Cr$_{5}$Ba$_{5}$O$_{14}$ [P$\bar{3}$m1, #164]; the RPA on the spins' coupling (on r2SCAN+U's orbitals); RPA energy gain of ferromagnetic over antiparallel alignment: -90 meV per magnetic atom
VTiO$_{4}$ [C222$_{1}$, #20]; the RPA on the spins' coupling (on r2SCAN+U's orbitals) (remark: too small to rank the orders); RPA energy gain of ferromagnetic over antiparallel alignment: 1 meV per magnetic atom
MnCaSe$_{2}$ [R$\bar{3}$m, #166]; the RPA on the spins' coupling (on r2SCAN+U's orbitals) (remark: too small to rank the orders); RPA energy gain of ferromagnetic over antiparallel alignment: -1 meV per magnetic atom
BaDy2NiO5 [Immm]; the RPA on the spins' coupling (on r2SCAN+U's orbitals); RPA energy gain of ferromagnetic over antiparallel alignment: -57 meV per magnetic atom; RPA superexchange coupling across one anion: -28.7 meV